Calculated properties

Calculations on wurtzite GaN with Be on 16.7% of the cation sites and Ti on 16.7% of the cation sites (stress-free, one quasi-random Ga32Be8Ti8N48 cell) with GGA-PBEsol (remark: not checked against measurements) yield a static relative permittivity εr normal to c at constant strain of 12.08 and a static dielectric constant parallel to c at constant strain, ε∥^S of 14.79. With scalar-relativistic LDA, we obtain for the O + Bi system (two neutral atoms in free space) (lowest electronic state found, relative to the separated-atom limit) (remark: not checked against measurements; lacks spin-orbit coupling, which matters here) a potential energy of interaction with the atoms 1.5 Å apart of 0.178 eV, a potential energy of interaction with the atoms 1.6 Å apart of -2.821 eV and a potential energy of interaction with the atoms 1.8 Å apart of -5.211 eV. With r²SCAN+rVV10//rev-vdW-DF2, we obtain for dissociation of adsorbed AlH3I into AlH2I* and H* on Al-terminated Al3Ta(110) (remark: the same calculation in rev-vdW-DF2 missed its lab check) an intrinsic activation energy of the surface step, from the adsorbed reactant of 0.24 eV. With CCSD(T)//ωB97X-D3(BJ), we obtain for cleavage of the MnO–F bond in gas-phase MnOF (remark: not checked against measurements) a D_0 of 4.88 eV. Calculations on adsorbed atomic N on Si-terminated NbSi2(10-12) with RPBE//rev-vdW-DF2 (remark: the same calculation in rev-vdW-DF2 missed its lab check; the surface itself rearranges) yield a ΔE_form (ref. NH3(g) and H2(g)) of 0.06 eV. With harmonic transition-state theory on rev-vdW-DF2, we obtain for the loss of SiH3 from cyclo[CH(SiH3)CHCHCHCH](a) to give Cp(a) + SiH3(a) on tetragonal-phase MoSi2 (Si-terminated (112) surface) (remark: this method missed its lab check on barriers; a much lower path may exist) a log10 of the forward rate coefficient in s⁻¹ at 200 °C of -1.9, a log10 of the forward rate coefficient in s⁻¹ at 300 °C of 0.8, a log10 of the forward rate coefficient in s⁻¹ at 400 °C of 2.7 and a log10 of the reactive sticking coefficient at 300 °C of -3.1. Calculations on Pb incorporated on the Mg sublattice in magnesium monoxide (MgO) in Fm-3m, #225 (lowest-energy configuration for each charge state) with HSE (remark: not checked against measurements) yield a relaxation volume of the defect with charge +1, electron chemical potential at the VBM of 15.6 Å3 and a relaxation volume (charge state +1, electron reservoir at the CBM) of 25.9 Å3. Calculations on the neutral hydrolysis of the Si-N bond in the silicon oxynitride cluster model Si(NHSiH3)(OSiH3)(OH)-NHSiH3 in water (associative mechanism, in pure water, 3 extra water molecules treated explicitly) with ωB97M-V/C-PCM//B3LYP-D4 (remark: this method missed its lab check) yield a ΔGRC relative to isolated reactants (T = 25 °C) of 19.3 kJ/mol, a ΔG(INT1, adduct) at 25 °C relative to separated reactants of 94.4 kJ/mol, a Gibbs free energy of the second intermediate (adduct) relative to the separated reactants at 25 °C of 28.6 kJ/mol and a relative Gibbs energy of the post-reaction complex (25 °C, separated reactants as zero) of -9.5 kJ/mol. Calculations on Zn on Te's site in alpha-TeO2 in P41212 (with the pure elements as reservoirs) with r²SCAN with HSE06 band edges (remark: not checked against measurements) yield a defect formation energy at mid-gap of -0.27 eV and a most stable charge state with the Fermi level at midgap of -2 e. With HISS, we obtain for a silicon–nitrogen divacancy in beta-trisilicon tetranitride (3-fold Si-coordinated N site, mean distance 1.73 Å, total magnetic moment 0 μB for q = -1 and 1 μB for q = -2, metastable configuration for q = -1) (remark: one charge is never the lowest (negative U); from an extrapolated curve; such barriers missed their lab check, and real ones can be far lower) a classical h⁺ capture barrier (CCD curve crossing, q_initial = -2) of 0.45 eV. With r²SCAN+rVV10, we obtain for a freestanding (-111)-oriented monoclinic Hf0.5Zr0.5O2 (P21/c) thin film with a thickness of 5 cation layers (Hf/Zr/Hf/Zr plane sequence, 2 O replaced per side per 44 Å² cell, with 2 F for every O removed) (remark: not checked against measurements) a mean bond length of F bound to 1 cation (at the face with the higher vacuum level) of 1.90 Å, a mean Bader charge of F bound to 1 cation (at the face with the higher vacuum level) of -0.67 e, an average M–F_2c bond length at the higher-vacuum-level surface of 2.11 Å, a mean Bader charge on F atoms coordinated to 2 cations on the higher-vacuum-level face of -0.74 e, an average M–F_3c bond length at the higher-vacuum-level surface of 2.24 Å and a mean Bader charge on F atoms coordinated to 3 cations on the higher-vacuum-level face of -0.79 e. With ωB97M-V//ωB97X-D3(BJ), we obtain for the gas-phase dissociation SiHMeCl2⁻ → SiHMeCl⁻ + Cl (remark: not checked against measurements; the ion is at best metastable) a ΔE_diss(0 K) of 3.20 eV. With r²SCAN+rVV10, we obtain for layered hexagonal Al0.67Sc0.33N, held flat, with Si substituted on 12.5% of cation sites and 4.17% of cation sites left vacant for charge compensation (unstressed, disorder represented by a single Al24Sc16Si6N48 quasirandom cell) (remark: the same calculation in HSE06 missed its lab check) a computed band gap (counting any defect levels) of 2.15 eV. Calculations on the reaction Ir(MeCp)(chd)(g) + 3/4 HCHO(g) → Ir(s) + cyclo[C(CH2)CHCHCHCH](g) + C6H6(g) + 3/4 CH4(g) + 3/4 H2O(g) (chd: 1,3-cyclohexadiene) with ωB97M-V with measured sublimation enthalpies (remark: this method missed its lab check) yield a ΔH_298K for the reaction of -0.76 eV. Calculations on an In atom (with a share of the trapped electrons; neighbours O at 2.07, 2.19 and 2.23 Å; nearest metal In at 2.93 Å; 2.23 Å from the defect) at an O vacancy holding one H (charge -1; as H on metal; the missing O was bonded to 3 In and 1 Ga; nearest metals Ga at 2.0 Å, In at 2.2 Å, In at 2.3 Å, In at 2.7 Å and In at 3.0 Å) in low-density amorphous InGaZnO4 (5.53 g/cm³) with LAK on r²SCAN geometries (remark: such values missed their lab check, which had only other elements; a learned potential made the glass; metals trap two of the electrons, and in HSE06 such forms are almost never as stable as charge +1) yield a ¹¹⁵In nuclear quadrupole coupling constant (C_Q) of -386 MHz and an electric field gradient asymmetry parameter of 0.36. With PBE0-D3(BJ)//ωB97X-D3(BJ), we obtain for the reaction BHI(g) + e⁻ → BH⁻(g) + I(g) (remark: not checked against measurements) a 0 K thermochemical limit for the reaction of 2.82 eV. Calculations on an O atom (bonded to 1 In, 1 Ga and 1 Zn; 2.97 Å from the defect) at interstitial H (charge -1; as H on metal; nearest metals Zn at 1.8 Å, In at 1.9 Å, Zn at 2.8 Å, Ga at 3.0 Å and Zn at 3.2 Å) in a-In–Ga–Zn–O with cation ratio In:Ga:Zn = 1:2:1 with r²SCAN (remark: such values missed their lab check; a learned potential made the glass; usually not the lowest form at this charge; includes a lasting rearrangement of the glass) yield a ¹⁷O quadrupolar coupling constant C_Q of 6.06 MHz and an electric field gradient asymmetry parameter of 0.50. Calculations on gaseous BF2(OH2) (name: aquadifluoroboron) with ωB97X-D3(BJ) yield a B–F distance (center to ligand) of 1.341 Å, a distance between B and O of 1.849 Å, a ∠F–B–F of 118 °, a smallest ∠(F–B–O) of 100 ° and a largest F–B–O bond angle of 102 °. With r²SCAN, we obtain for a vacancy on an O site in a stack of m-HfO2(001) with TaC(001) electrodes on both sides (d = 2.1 Å from the electrode's outermost plane, interface 2, 2 Hf + 1 Ta coordination, 7.5×10¹³ cm^-2) (remark: one site in one model; includes another atom's leaving its site) a number of electrons donated to the metal gate by the defect, Bader partitioning of 1.31 and a shortest Hf-Ta distance across the vacancy of 3.41 Å. With RPBE on r²SCAN+rVV10 geometries, we obtain for W adatom on porous free-standing graphene lacking one six-atom ring, the 6 dangling-bond edge atoms each capped by one H (remark: the same calculation in r2SCAN+rVV10 missed its lab check; a lower state that displaces an atom of the sheet isn't counted) an Eb at the lowest-energy site, relative to the free atom (positive = bound) of 0.90 eV and an energy at the most stable site relative to an adatom on the pristine sheet of -0.84 eV. Calculations on m-ZrO2 (space group P21/c) with substitutional Al at 6.25% and Si at 3.12% of cation sites plus charge-compensating vacancies at 1.56% of O sites (unstressed, disorder represented by a single Zr29Al2SiO63 quasirandom cell) with r²SCAN+rVV10 (remark: the monoclinic phase is strongly distorted) yield a ⟨Z*⟩ of Al of 3.41 e, a ⟨Z*⟩ of Zr of 5.22 e, a ⟨Z*⟩ of Si of 3.97 e and a ⟨Z*⟩ of O of -2.57 e. Calculations on the aqueous oxidation of the Si-Si bond of SiH2(OH)-SiH2CH3 (a cluster model of carbon-doped silicon) by peracetic acid (3 further explicit waters, etchant at 1 mol/L, multistep oxidation) with ωB97M-V/SMD//B3LYP-D4 (remark: this method missed its lab check) yield an electronic energy change from the isolated reactants to the product complex of -601.8 kJ/mol. Calculations on the reaction HfCp(NMe2)3 → C11H22HfN3* + H* (by C-H scission; HfCp(NMe2)3 = (cyclopentadienyl)tris(dimethylamido)hafnium) at a full inhibitor layer of methanethiol (bound by MeSH → CH3S* + ½ H2; 6.1 per nm²) on Cu(111) (clean surface) (1.48 nm² supercell, gas pressure 10 Pa) with transition-state theory on r²SCAN+rVV10 (remark: not checked against measurements; the inhibitors move aside, over an unknown barrier; with estimated vibrations) yield an Arrhenius activation energy of the reaction from the adsorbed state at 250 °C of 2.03 eV, a log10(ν / s⁻¹) of the reaction out of the adsorbed state at 250 °C of 12.7, a base-10 logarithm of the unimolecular rate constant from the adsorbed state in s⁻¹ at 250 °C of -6.8 and a log10 γ (γ = reaction probability per collision) at 250 °C of -19.8. Calculations on dissociative electron capture by gaseous Al(SiCl3)Cl2 to form the AlCl2⁻ anion and neutral SiCl3 with B2GP-PLYP-D3(BJ)//ωB97X-D3(BJ) (remark: not checked against measurements) yield a 0 K thermochemical limit for the reaction of 0.74 eV.